Calculated properties

- zinc-blende InSb in F-43m: MACE-MPA-0+D3(BJ) (machine-learned potential) incompressibility 45 GPa [experiment: bulk modulus = 47.4 GPa (zincblende)]
- Ba3S2Se in No. 187: GGA-PBEsol incompressibility 43 GPa
- BaMgTe4 in P21/c: PET-OMAD-S (machine-learned potential) incompressibility 31 GPa
- SnSi2C3 in No. 156: PET-OMat-S (machine-learned potential) incompressibility 169 GPa
- TiNbN2 in No. 25: MACE-MPA-0 (machine-learned potential) incompressibility 331 GPa
- VW3CN3 in No. 156: PET-MAD-S 1.6 (machine-learned potential) incompressibility 315 GPa
- AuBe in R-3m: PET-OMat-S (machine-learned potential) incompressibility 132 GPa
- InGa2N3 in No. 186: GFN1-xTB (tight binding) incompressibility 91 GPa
- Mn2Ag3Ni3 in No. 115: MACE-MPA-0 (machine-learned potential) incompressibility 123 GPa
- Pt2TiCu9 in No. 123: MACE-MPA-0 (machine-learned potential) incompressibility 143 GPa
- Cr3InN4 in Pm-3m: GGA-PBE (remark: not the ground state) incompressibility 206 GPa
- NiAl2 in No. 71: RPBE incompressibility 131 GPa
- Ge2N2O in No. 36: GGA-PBEsol incompressibility 78 GPa
- SnGeSi6 in R3m: MACE-MPA-0 (machine-learned potential) incompressibility 77 GPa
- NaLiTa2O6 in R3: MACE-MPA-0 (machine-learned potential) incompressibility 71 GPa
- Li2AlPTe in No. 123: PET-OMat-S (machine-learned potential) incompressibility 42 GPa